gaseous IrCp(CO), name: carbonyl(cyclopentadienyl)iridium by PBE0-D3(BJ)//ωB97X-D3(BJ) (remark: the singlet is spin-contaminated, so the true gap may differ much; a ground state's spin is unsure) → ΔE_elec(singlet − triplet) 0.08 eV
gaseous RuCp(CO)⁻, triplet, anion of: carbonyl(cyclopentadienyl)ruthenium by PBE0-D3(BJ)//ωB97X-D3(BJ) (remark: the singlet is spin-contaminated, so the true gap is probably about twice this) → ΔE_elec(singlet − triplet) 0.16 eV
gaseous NbMe2⁺, triplet, cation of: dimethylniobium by r²SCAN-D4//ωB97X-D3(BJ) (remark: the singlet is spin-contaminated, so the true gap is probably about twice this) → ΔE_elec(singlet − triplet) 0.30 eV
gaseous W(C6H6), name: (benzene)tungsten by B2GP-PLYP-D3(BJ)//ωB97X-D3(BJ) (remark: the singlet is spin-contaminated, so the true gap may differ much; a ground state's spin is unsure) → ΔE_elec(singlet − triplet) 0.15 eV
gaseous ReI4⁺, triplet, cation of: rhenium tetraiodide by ωB97M-V//ωB97X-D3(BJ) (remark: the singlet is spin-contaminated, so the true gap is probably about twice this) → ΔE_elec(singlet − triplet) 0.24 eV
gaseous Ni(MeCp)(OH), name: hydroxo(methylcyclopentadienyl)nickel by B2GP-PLYP-D3(BJ)//ωB97X-D3(BJ) (remark: the singlet is spin-contaminated, so the true gap is probably about twice this) → ΔE_elec(singlet − triplet) 0.53 eV
gaseous RhCp(N2), name: (cyclopentadienyl)(dinitrogen)rhodium by B2GP-PLYP-D3(BJ)//ωB97X-D3(BJ) (remark: the singlet is spin-contaminated, so the true gap may differ much; a ground state's spin is unsure) → ΔE_elec(singlet − triplet) 0.08 eV
gaseous VO(OMe)2⁻, triplet, anion of: dimethoxooxovanadium by B2GP-PLYP-D3(BJ)//ωB97X-D3(BJ) (remark: the singlet is spin-contaminated, so the true gap may differ much) → ΔE_elec(singlet − triplet) 0.26 eV
gaseous Ni(O2CH)⁻, triplet, anion of: (formato)nickel by PBE0-D3(BJ)//ωB97X-D3(BJ) (remark: the singlet is spin-contaminated, so the true gap is probably about twice this; a ground state's spin is unsure) → ΔE_elec(singlet − triplet) 0.10 eV
gaseous IrBr3, name: iridium tribromide by B2GP-PLYP-D3(BJ)//ωB97X-D3(BJ) → ΔE_elec(singlet − triplet) 0.13 eV, electronic energy of the quintet relative to the triplet 0.36 eV
gaseous MoCl3(PMe3)2⁺, triplet, cation of: trichlorobis(trimethylphosphine)molybdenum by ωB97M-V//ωB97X-D3(BJ) (remark: the singlet is spin-contaminated, so the true gap is probably about twice this) → ΔE_elec(singlet − triplet) 0.36 eV
gaseous NiCl2(NCMe), name: (acetonitrile)dichloronickel by r²SCAN-D4//ωB97X-D3(BJ) (remark: the singlet is spin-contaminated, so the true gap is probably about twice this) → ΔE_elec(singlet − triplet) 0.48 eV
gaseous In(NMe3)⁻, triplet, anion of: (trimethylamine)indium by ωB97M-V//ωB97X-D3(BJ) (remark: the singlet is spin-contaminated, so the true gap is probably about twice this; more diffuse functions might bind the anion more; the ion is at best metastable) → ΔE_elec(singlet − triplet) 0.11 eV
gaseous TaO⁺, triplet, cation of: tantalum monoxide by PBE0-D3(BJ)//ωB97X-D3(BJ) (remark: the singlet is spin-contaminated, so the true gap is probably about twice this) → ΔE_elec(singlet − triplet) 0.20 eV
gaseous Rh(PH3)⁻, triplet, anion of: (phosphine)rhodium by ωB97M-V//ωB97X-D3(BJ) (remark: the singlet is spin-contaminated, so the true gap is probably about twice this; a ground state's spin is unsure; more diffuse functions might bind the anion more) → ΔE_elec(singlet − triplet) 0.04 eV
gaseous TiEt⁺, triplet, rearranged, cation of: ethyltitanium by B2GP-PLYP-D3(BJ)//ωB97X-D3(BJ) (remark: the singlet is spin-contaminated, so the true gap is probably about twice this) → ΔE_elec(singlet − triplet) 0.45 eV
gaseous Fe(CO)3(SMe2), name: tricarbonyl(dimethyl sulfide)iron by r²SCAN-D4//ωB97X-D3(BJ) (remark: a ground state's spin is unsure) → ΔE_elec(singlet − triplet) 0.13 eV
gaseous As(CF3), name: (trifluoromethyl)arsenic by B2GP-PLYP-D3(BJ)//ωB97X-D3(BJ) (remark: the singlet is spin-contaminated, so the true gap is probably about twice this) → ΔE_elec(singlet − triplet) 0.36 eV
gaseous Si(NCO)⁻, triplet, anion of: (isocyanato)silicon by B2GP-PLYP-D3(BJ)//ωB97X-D3(BJ) (remark: the singlet is spin-contaminated, so the true gap is probably about twice this) → ΔE_elec(singlet − triplet) 0.21 eV
gaseous TiMe3⁻, triplet, anion of: trimethyltitanium by r²SCAN-D4//ωB97X-D3(BJ) (remark: the singlet is spin-contaminated, so the true gap may differ much; a ground state's spin is unsure) → ΔE_elec(singlet − triplet) 0.06 eV
gaseous MoF3Cl2⁻, triplet, anion of: dichlorotrifluoromolybdenum by B2GP-PLYP-D3(BJ)//ωB97X-D3(BJ) (remark: the singlet is spin-contaminated, so the true gap is probably about twice this) → ΔE_elec(singlet − triplet) 0.37 eV
gaseous Ru(O2CH)⁺, triplet, cation of: (formato)ruthenium by PBE0-D3(BJ)//ωB97X-D3(BJ) (remark: the singlet is spin-contaminated, so the true gap is probably about twice this) → ΔE_elec(singlet − triplet) 0.38 eV
gaseous MoF3(NH2), name: amidotrifluoromolybdenum by ωB97M-V//ωB97X-D3(BJ) (remark: the singlet is spin-contaminated, so the true gap may differ much) → ΔE_elec(singlet − triplet) 0.17 eV
gaseous TiI⁺, triplet, cation of: titanium monoiodide by ωB97M-V//ωB97X-D3(BJ) (remark: the singlet is spin-contaminated, so the true gap is probably about twice this) → ΔE_elec(singlet − triplet) 0.41 eV